First-principles data

Crystal, Space group, System, Functional, Workfunction [eV]
CuHf3, #123, "(110) surface plane, 6.6-Å-thick slab", rVV10, 4.12
AgAu2SrZn2, #164, "(11-20) surface plane, 8.9-Å-thick slab", LDA, 3.53
Mn2ZnZr3, #123, "(110) surface plane, 4.5-Å-thick slab", r²SCAN, 3.96
IrPt3Sb8, #148, "(0001) surface plane, 3.7-Å-thick slab", PBEsol, 4.54